Q: What does WC give for an antimony dopant on a molybdenum site (SbMo) in NbMoCN [P3m1] (11.1% Sb doping)?
A: The DOS near E_F (about ±0.4 eV) is 0.398 states/eV per atom.

Task: estimate the DFT-PBEsol result for the AuBe(001) surface [P213] (film thickness 4.7 Å).
Answer: mean nearest-neighbour distance 2.333 Å, height difference between the highest and lowest nuclei in the film 2.744 Å and minimum interatomic distance 2.333 Å

Task: estimate the DFT-PBE result for a slab cut parallel to the (001) plane of sodium tetrathiophosphate (Na3PS4) (around 14 Å in thickness, indices relative to the ordered structure's axes, outermost S exchanged for O).
Answer: computed minimum direct energy gap 2.333 eV

Task: estimate the DFT-PBEsol result for Ta3Cu [Pm-3m].
Answer: formation enthalpy 0.2 eV per atom

Task: estimate the DFT-PBE result for the AuNiSb2(11-20) surface [P-3m1] (film thickness 8.4 Å).
Answer: mean nearest-neighbour distance 2.595 Å, height difference between the highest and lowest nuclei in the film 6.319 Å and minimum interatomic distance 2.527 Å

Task: estimate the rVV10 result for a (001) film of FeSb2 (about 8 Å thick).
Answer: vacuum work function 4.5 eV

Task: estimate the DFT-PBEsol result for Ca3Hg2 [P4/mbm].
Answer: DOS near E_F (about ±0.2 eV) 0.793 states/eV per atom

Task: estimate the vdW-DF result for the SnGe3(001) surface [C2/m] (14.3 Å layer with hydrogen surface passivation).
Answer: VBM depth below vacuum 4.5 eV

Task: estimate the DFT-PBEsol result for the In3P2As(11-20) surface [P3m1] (film thickness 6.3 Å).
Answer: electron affinity (EA) 4.6 eV

Task: estimate the DFT-PBEsol result for a germanium dopant on an indium site (GeIn) (site 1 of 3) in ScInN2 [P3m1] (site fraction 1/9).
Answer: computed maximum bandgap in the neighbourhood of the Fermi energy 1.071 eV and computed occupied-unoccupied gap 0.000 eV

Q: What does DFT-PBEsol give for the Ni2Ga3(0001) surface [P-3m1] (film thickness 9.8 Å)?
A: The DOS near E_F (about ±0.2 eV) is 0.360 states/eV per atom.

Task: estimate the DFT (LDA) result for In3Ga3Te5Se [Pm].
Answer: DOS near E_F (about ±0.4 eV) 0.426 states/eV per atom

Task: estimate the DFT-PBEsol result for YLuSi2O7 [C2].
Answer: effective mass of electrons 0.48 m_0

Task: estimate the DFT-PBEsol result for neutral interstitial oxygen (O_i) in ZnAg3 [P63/mmc] (periodic cell with 24 atoms) (remark: doubtful).
Answer: DOS near E_F (about ±0.4 eV) 0.243 states/eV per atom

Task: estimate the rev-vdW-DF2 result for a two-dimensional structure of Cr3AlO4Cl4 [Amm2] (2 monolayers) (remark: doubtful).
Answer: VBM depth below vacuum 5.8 eV

Q: What does r2SCAN+D3(BJ) give for Al4SbAs3 [P-43m]?
A: The hole effective mass (harmonic mean over directions) is 0.242 m_0, the arithmetic mean of the Voigt and Reuss shear moduli is 41.54 GPa, the Hill Young's modulus E_H is 104.6 GPa, the maximum zone-centre phonon frequency ω_max of the modelled cell is 398.1 cm-1, the E_mix (ref. AlAs and AlSb, both F-43m) is 32.42 meV/atom and the Poisson's ratio (Hill) is 0.259.